DFT results

Compound & Symmetry & Method & Computed E$_g$^dir [eV] \\
\hline
potassium hexabromotitanate (K$_2$TiBr$_6$) & Fm-3m & DFT-HSE06 & 2.56 \\
CdSb$_2$S$_3$I$_2$ & C2/m & DFT-HSE06 & 1.90 \\